Calculated properties

CdTe [Pnma], (001) surface, 11.5 Å film by LDA → ionization energy 5.50 eV; vs experiment: CdTe (phase not stated): ionisation energy = 5.78 eV (p-type, quoted as hole affinity)
MgRu2Sn2 [P4/mbm], (100) surface, 11.2 Å film by TM → electronic density of states near the Fermi level (within about 0.2 eV) 0.683 states/eV per atom
In1 Pd6 Sb1 [P-6m2] by HSE06 → electronic density of states near the Fermi level (within about 0.4 eV) 0.299 states/eV per atom
Ag1 Ca2 Sn4 Zn3 [C222], point defect Ga_Sn (site 2 of 3), site fraction 1/12 by LDA → electronic density of states near the Fermi level (within about 0.4 eV) 0.259 states/eV per atom
Ba1 I1 O6 Tl1 [P312] by DD-RSH-CAM → calculated widest band gap in the vicinity of the Fermi level 5.113 eV, calculated E_gap (HOMO-LUMO) 5.113 eV
Ag1 Au1 Sn1 (110) [F-43m], 11.3 Å slab by r2SCAN → vacuum work function 4.45 eV
cinnabar (HgS), point defect Sb_Hg, site fraction 1/12 by EV93 → calculated widest band gap in the vicinity of the Fermi level 0.538 eV, calculated E_gap (HOMO-LUMO) 0.000 eV; vs experiment: undoped HgS (α, P3121): band gap = 2.03 eV (direct)
RbNa2Au3Bi2 [R-3m], Ba substituting for Rb, 1 in 4 by N12 → substitutional energy -0.78 eV
Ce1 Na1 Se2 [R-3m], point defect V_Ce^{0}, 28-atom cell, μ_i = μ_i(pure element) by r2SCAN (remark: doubtful: it includes the strain energy of another functional's geometry) → defect formation enthalpy ΔH_f 6.25 eV
Ge2 Hf1 [C2/c], point defect Si_Ge (8-fold site), site fraction 1/20 by PBEsol → substitutional energy -0.09 eV
Cd1 Hg2 S2 Se1 (010) [Cmc21], 3.6 Å slab by PBEsol → surface formation energy 0.20 J/m²
Li5Cu [Amm2] by r2SCAN+SOC → calculated band gap E_g 0.00 eV